Calculated properties

RbMo(SO4)2 in P-3 was studied in r²SCAN+U (remark: without LO-TO splitting), where its highest zone-center phonon equals 1283 cm⁻¹. Within r²SCAN, BaCaCuO3 in C2/m (remark: without LO-TO splitting) is found to have a highest zone-center phonon of 532 cm⁻¹. Within r²SCAN, ZrFe4Si2 in Pnnm (remark: without LO-TO splitting) is found to have a highest zone-center phonon of 416 cm⁻¹. Na2SbF5 in P212121 was studied in r²SCAN (remark: without LO-TO splitting), where its highest zone-center phonon equals 521 cm⁻¹. SrYO(BO3) in Pnma was studied in r²SCAN (remark: without LO-TO splitting), where its highest zone-center phonon equals 1331 cm⁻¹. Within r²SCAN+rVV10, SrBi2O(BO3)2 in P63/m (remark: without LO-TO splitting) is found to have a highest zone-center phonon of 1356 cm⁻¹. Hg3S2F2 in I213 was studied in r²SCAN (remark: without LO-TO splitting), where its highest zone-center phonon equals 322 cm⁻¹. Within r²SCAN, trizinc diborate in P-1 (remark: without LO-TO splitting) is found to have a highest zone-center phonon of 1367 cm⁻¹.